Calculated properties

formula	symmetry	functional	magnetic moment per atom [μB/atom]	expt.
Nb1 O4 Tl1	P2/c, #13	r2SCAN meta-GGA	0.00	-
C2 Sn2 Ti3	P-3m1, #164	DFT (PBE)	0.00	-
rock-salt europium monoxide	-	r2SCAN meta-GGA	3.49	saturation moment per atom = 3.4 μB (NaCl type, 0 K)
H4 Hg2 Zr3	I4/mmm, #139	r2SCAN+rVV10	0.00	-
Bi1 Cl6 Tl1	R-3, #148	vdW-DF3-opt2	0.00	-
CaRu2Be3	P6/mmm	r2SCAN meta-GGA	0.00	-
Sr3BiN	Pm-3m	r2SCAN+rVV10	0.00	-
Mg1 O2 Zn1	I4₁/amd, #141	r2SCAN meta-GGA	0.00	-